Calculations on C14H8Cl4K2O5 (C2/c, No. 15) with HSE06 yield a calculated minimum vertical gap between the valence and conduction bands of 4.82 eV and a calculated E_g (with SOC) of 4.65 eV.

Calculations on Mn4P3 (C2/m, No. 12) with r²SCAN yield a largest local spin moment inside an integration sphere of 3.23 Bohr magnetons.

With r2SCAN+rVV10, we obtain for PtGa2Cl8 (C2/m, No. 12) a ΔE_f of -1.14 eV atom⁻¹.

With r²SCAN, we obtain for ScCo6Ga5 (Cmmm, No. 65) a scandium 3d density of states at the Fermi energy per eV per scandium atom of 0.13, a cobalt 3d density of states at the Fermi energy per eV per cobalt atom of 0.42, a gallium 4s density of states at the Fermi energy per eV per gallium atom of 0.013 and a gallium 4p density of states at the Fermi energy per eV per gallium atom of 0.11.